Simulation summary

Task: estimate the r2SCAN result for interstitial H (charge +1) in amorphous InGaZnO4 of low density (5.53 g/cm³) (remark: not checked against measurements; a learned potential made the glass; with the core hole its sign may differ; some sites aren't minima in HSE06; some sites include a lasting rearrangement of the glass).
Answer: scatter (1σ) of the initial-state O 1s binding-energy shift among 37 sites, each averaged over the non-hydroxyl O within 4 Å of the defect, relative to the same atoms without it 0.09 eV